Calculated properties

PBE0-D3(BJ)/SMD//B3LYP-D4 predicts that the aqueous cleavage of the Ga-O bond of GaCl2(H2O)-OGa(OH)2(H2O) (a cluster model of Ga2O3) by HF (3 further explicit waters, etchant at 1 mol/L, a path on which the metal first binds the new group) (remark: this method missed its lab check; the change with temperature is unreliable; the metal has fewer neighbors than in many solids, so may react far more easily than its film; the metal may hold too few waters; ωB97M-V's barriers on metals are below measured ones; forms with a further bridge, which can be much lower, were left out) has a log10 of the Eyring rate constant per bond (s⁻¹) at 80 °C and 1 M etchant of 7.3.

r2SCAN-D4/SMD//B3LYP-D4 predicts that the aqueous cleavage of the Si-O bond of Si(CH2OH)(OH)2-OSiH3 (a cluster model of a low-k film or a silane's monolayer) by water (helped by H3PO4) (3 further explicit waters, etchant at 1 mol/L, associative path) (remark: this method missed its lab check; the change with temperature is unreliable) has a log10 of the Eyring rate constant per bond (s⁻¹) at 80 °C and 1 M etchant of 2.2 and a log10 of the Eyring rate constant per bond (s⁻¹) at 160 °C and 1 M etchant of 2.0.

ωB97M-V/C-PCM//B3LYP-D4 predicts that Sn–O bond scission in Sn(OH)$_3$-OSn(OH)$_3$, a molecular model of SnO$_2$, via acidic hydrolysis with H$_3$O⁺ in water (microsolvated by 4 additional H2O, c(etchant) = 1 mol/L, bond hydrolysis) (remark: this method missed its lab check; the change with temperature is unreliable; the metal has fewer neighbors than in many solids, so may react far more easily than its film; the metal may hold too few waters; ωB97M-V's barriers on metals are below measured ones; forms with a further bridge, which can be much lower, were left out) has a log10 of the Eyring rate constant per bond (s⁻¹) at 80 °C and 1 M etchant of 4.8 and a log10 of the Eyring rate constant per bond (s⁻¹) at 160 °C and 1 M etchant of 6.3.

r2SCAN-D4/SMD//B3LYP-D4 predicts that In–N bond breaking in In(OH)F(H$_2$O)-NHIn(OH)$_2$(H$_2$O) (InN model cluster) by H$_2$O$_2$(aq) with its O–O bond retained (explicit solvation by 3 further H2O, 1 mol dm⁻³ etchant, mechanism in which the metal first coordinates the new ligand) (remark: this method missed its lab check; the change with temperature is unreliable; the metal has fewer neighbors than in many solids, so may react far more easily than its film; the metal may hold too few waters; ωB97M-V's barriers on metals are below measured ones; forms with a further bridge, which can be much lower, were left out) has a log10 of the Eyring rate constant per bond (s⁻¹) at 80 °C and 1 M etchant of 3.4.

PBE0-D3(BJ)/SMD//B3LYP-D4 gives Si–N bond scission in aqueous Si(CH$_3$)(OH)$_2$-NHSiH$_3$, a molecular model of SiCN, by H2O with the aid of NH$_3$ (1 M etchant, 3 more waters treated explicitly, associative channel) (remark: this method missed its lab check; the change with temperature is unreliable; ωB97M-V's Si-N barriers are far below those from measured etch rates) a log10 of the Eyring rate constant per bond (s⁻¹) at 80 °C and 1 M etchant of -0.1.

DLPNO-CCSD(T)/CBS//B3LYP-D4 plus ωB97M-V/SMD solvation predicts that the aqueous cleavage of the Si-N bond of SiF3-N(CH3)2 (a cluster model of SiCN) by acid hydrolysis with H3O⁺ (3 further explicit waters, etchant at 1 mol/L, associative path) (remark: this method missed its lab check; the change with temperature is unreliable; ωB97M-V's Si-N barriers are far below those from measured etch rates) has a log10 of the Eyring rate constant per bond (s⁻¹) at 80 °C and 1 M etchant of 4.4 and a log10 of the Eyring rate constant per bond (s⁻¹) at 160 °C and 1 M etchant of 4.8.

PBE0-D3(BJ)/SMD//B3LYP-D4 predicts that the aqueous cleavage of the Si-O bond of Si(OH)3-OSiH3 (a cluster model of SiO2) by HF2⁻ (6 further explicit waters, etchant at 1 mol/L, associative path) (remark: this method missed its lab check; the change with temperature is unreliable) has a log10 of the Eyring rate constant per bond (s⁻¹) at 80 °C and 1 M etchant of 3.1.

PBE0-D3(BJ)/SMD//B3LYP-D4 predicts that acid-promoted Ti-O bond hydrolysis of TiF$_3$-OSi(OH)$_3$ by H$_3$O⁺ in aqueous solution (cluster model of Ti silicate) (microsolvated by 3 additional H2O, c(etchant) = 1 mol/L, bond hydrolysis) (remark: this method missed its lab check; the change with temperature is unreliable; the metal has fewer neighbors than in many solids, so may react far more easily than its film; the metal may hold too few waters; ωB97M-V's barriers on metals are below measured ones; forms with a further bridge, which can be much lower, were left out) has a log10 of the Eyring rate constant per bond (s⁻¹) at 80 °C and 1 M etchant of 4.3 and a log10 of the Eyring rate constant per bond (s⁻¹) at 160 °C and 1 M etchant of 3.8.

LC-ωPBE-D3(BJ)/SMD//B3LYP-D4 predicts that Sc–O bond cleavage in ScF$_2$(H$_2$O)-OSc(OH)$_2$(H$_2$O) (a cluster model of Sc$_2$O$_3$) by H$_2$O$_2$ in aqueous solution with the reagent's O–O bond left intact (explicit solvation by 3 further H2O, 1 mol dm⁻³ etchant, mechanism in which the metal first coordinates the new ligand) (remark: this method missed its lab check; the change with temperature is unreliable; the metal has fewer neighbors than in many solids, so may react far more easily than its film; the metal may hold too few waters; ωB97M-V's barriers on metals are below measured ones; forms with a further bridge, which can be much lower, were left out) has a log10 of the Eyring rate constant per bond (s⁻¹) at 80 °C and 1 M etchant of 6.2.

r2SCAN-D4/SMD//B3LYP-D4 gives aqueous-phase Si–C bond cleavage by H2O in a Si(OH)$_3$-CH$_3$ cluster model of low-k organosilicate glass (cluster + 6 explicit waters, pure water medium, dissociative) (remark: this method missed its lab check; the change with temperature is unreliable) a log10 of the pseudo-first-order Eyring rate constant per bond in s⁻¹ at 80 °C in pure water of -13.6 and a log10 of the pseudo-first-order Eyring rate constant per bond in s⁻¹ at 160 °C in pure water of -10.5.

PBE0-D3(BJ)/SMD//B3LYP-D4 predicts that the aqueous cleavage of the Ge-Si bond of GeH2(SiH3)-SiH3 (a cluster model of SiGe) by HF (4 further explicit waters, etchant at 1 mol/L, direct path with no adduct) (remark: this method missed its lab check; the change with temperature is unreliable; ωB97M-V's barriers for Ge and SiGe are far above those from measured etch rates) has a log10 of the Eyring rate constant per bond (s⁻¹) at 80 °C and 1 M etchant of -14.0.

r2SCAN-D4/SMD//B3LYP-D4 predicts that aqueous Si-Si hydrolysis in SiGe modeled as the SiF$_3$-Si(GeH$_3$)$_3$ cluster (model with 3 extra explicit waters, reacting associatively in pure water) (remark: this method missed its lab check; the change with temperature is unreliable) has a log10 of the pseudo-first-order Eyring rate constant per bond in s⁻¹ at 80 °C in pure water of 1.1 and a log10 of the pseudo-first-order Eyring rate constant per bond in s⁻¹ at 160 °C in pure water of 1.6.

PBE0-D3(BJ)/SMD//B3LYP-D4 predicts that Ge(GeH$_3$)(SiH$_3$)$_2$-H + H2O (aqueous Ge-H cleavage, SiGe cluster model) (microsolvated by 3 additional waters, in pure water, direct adduct-free channel) (remark: this method missed its lab check; the change with temperature is unreliable; ωB97M-V's barriers for Ge and SiGe are far above those from measured etch rates) has a log10 of the pseudo-first-order Eyring rate constant per bond in s⁻¹ at 80 °C in pure water of -15.6 and a log10 of the pseudo-first-order Eyring rate constant per bond in s⁻¹ at 160 °C in pure water of -11.6.

LC-ωPBE-D3(BJ)/SMD//B3LYP-D4 gives Al-Sb bond breaking by HF(aq) in AlSb modeled as an AlCl2(H2O)-SbH2 cluster (3 extra explicit H2O, [etchant] = 1 M, incoming ligand coordinates to the metal first) (remark: this method missed its lab check; the change with temperature is unreliable; the metal has fewer neighbors than in many solids, so may react far more easily than its film; the metal may hold too few waters; ωB97M-V's barriers on metals are below measured ones) a log10 of the Eyring rate constant per bond (s⁻¹) at 80 °C and 1 M etchant of 6.7.

LC-ωPBE-D3(BJ)/SMD//B3LYP-D4 gives the aqueous oxidation of the Ge-Ge bond of Ge(GeH3)2(OH)-GeH3 (a cluster model of germanium) by H2O2 with F⁻ (3 further explicit waters, etchant at 1 mol/L, its parts already together, multistep oxidation) (remark: this method missed its lab check; the change with temperature is unreliable; ωB97M-V's barriers for Ge and SiGe are far above those from measured etch rates) a log10 of the pseudo-first-order Eyring rate constant per bond in s⁻¹ at 80 °C and 1 mol/L preassociated etchant of -11.0.

PBE0-D3(BJ)/SMD//B3LYP-D4 predicts that the oxidation of the Ge–H bond in the SiGe cluster model Ge(SiH$_3$)$_3$–H by H$_2$SO$_5$ in aqueous solution (3 additional explicit water molecules, 1 M preassociated etchant, single-step oxidation) (remark: this method missed its lab check; the change with temperature is unreliable; B3LYP-D4 and ωB97M-V disagree, so the saddle may be misplaced; ωB97M-V's barriers for Ge and SiGe are far above those from measured etch rates) has a log10 of the pseudo-first-order Eyring rate constant per bond in s⁻¹ at 80 °C and 1 mol/L preassociated etchant of -2.2 and a log10 of the pseudo-first-order Eyring rate constant per bond in s⁻¹ at 130 °C and 1 mol/L preassociated etchant of -1.3.